First-principles data

[GGA-PBEsol] α-cristobalite SiO2(101) with 4.9 NH2 per nm², band of the N-H stretch of weakly hydrogen-bonded NH2 bonded to Hf and Si (the lower in wavenumber of 2 such; one mode per cell) at the reacting site after the step N-H* + Hf(NEtMe)4 → N-Hf(NEtMe)3* + HNEtMe, 1.6 nm² cell (remark: one of several forms of this termination; the product may have lower forms): mean internuclear distance r of the bonds taking part in the stretch = 1.046 Å